Within HSE06 on r2SCAN geometries, an H atom (neighbours In at 1.69 Å (which has 3 O); nearest O at 2.50 and 2.67 Å) at an O vacancy holding one H (charge -1; as H on metal; the missing O was bonded to 2 In and 1 Zn; nearest metals Zn at 1.7 Å, In at 1.7 Å, In at 2.3 Å, Zn at 3.2 Å and In at 3.3 Å) in reduced-density amorphous InGaZnO₄ (ρ = 5.53 g cm⁻³) (remark: such values missed their lab check, which had only other elements; a learned potential made the glass; metals trap two of the electrons, and in HSE06 such forms are almost never as stable as charge +1) is found to have a quadrupole coupling C_Q of ²H of 0.069 MHz and a field-gradient asymmetry η of 0.04.